DFT results

SrMnSnSb (Cmcm)
functional: HISS
D(E) averaged from about 0.4 eV below to about 0.4 eV above E_F: 0.259 states/eV per atom
spin polarization around the Fermi energy: 1.59 %
largest on-site spin moment: 4.633 μ_B

V4Cr3Fe (C2)
functional: hybrid DFT (HSE06)
D(E) averaged from about 0.4 eV below to about 0.4 eV above E_F: 0.455 states/eV per atom
max. Γ phonon freq. (computed cell): 343.5 cm⁻¹

1T-titanium diselenide
functional: r²SCAN+rVV10
D(E) averaged from about 0.4 eV below to about 0.4 eV above E_F: 0.295 states/eV per atom

Ga2B2N2SbAs (Cm)
functional: hybrid DFT (HSE06)
D(E) averaged from about 0.4 eV below to about 0.4 eV above E_F: 0.045 states/eV per atom
excess enthalpy over a mechanical mixture of P3m1 GaBNSb and P3m1 GaBNAs: 21.41 meV/atom

ordered AgInSe0.5S1.5 (Pm)
functional: DFT (r2SCAN)
D(E) averaged from about 0.4 eV below to about 0.4 eV above E_F: 0.053 states/eV per atom
max. Γ phonon freq. (computed cell): 354.6 cm⁻¹
excess enthalpy over a mechanical mixture of Pmn21 AgInS2 and Pmn21 AgInSe2: -1.375 meV/atom

TiV2Co6Sn3 (Immm), at a pressure of 16 GPa
functional: mBEEF
D(E) averaged from about 0.4 eV below to about 0.4 eV above E_F: 0.350 states/eV per atom
spin polarization around the Fermi energy: 96.66 %
largest on-site spin moment: 1.150 μ_B

LaYInGe (Amm2)
functional: DFT (r2SCAN)
D(E) averaged from about 0.4 eV below to about 0.4 eV above E_F: 0.689 states/eV per atom
max. Γ phonon freq. (computed cell): 169.8 cm⁻¹

Si6GeCSn4 (C2), +2.4% biaxial (001) strain at constant perpendicular cell length
functional: DFT (r2SCAN)
D(E) averaged from about 0.4 eV below to about 0.4 eV above E_F: 0.111 states/eV per atom
E(ε) − E(0): 13.72 meV/atom
avg. in-plane stress (+ = tension): 3.832 GPa

ordered Sn0.125Ge0.875 (I-42m)
functional: DFT (LDA)
D(E) averaged from about 0.4 eV below to about 0.4 eV above E_F: 0.435 states/eV per atom
max. Γ phonon freq. (computed cell): 202.8 cm⁻¹

Sc6Os3RuAu2 (I4mm)
functional: DFT (r2SCAN)
D(E) averaged from about 0.4 eV below to about 0.4 eV above E_F: 0.399 states/eV per atom
max. Γ phonon freq. (computed cell): 329.0 cm⁻¹
excess enthalpy over a mechanical mixture of P4/mmm Sc3Ru2Au and P4/mmm Sc3Os2Au: -1.681 meV/atom

PbSi5C4Ge2 (P3m1)
functional: r²SCAN-L
D(E) averaged from about 0.4 eV below to about 0.4 eV above E_F: 0.160 states/eV per atom

TaTiN2 (P321), same cell size and shape as TaMoN2
functional: HSEsol+SOC
D(E) averaged from about 0.4 eV below to about 0.4 eV above E_F: 0.262 states/eV per atom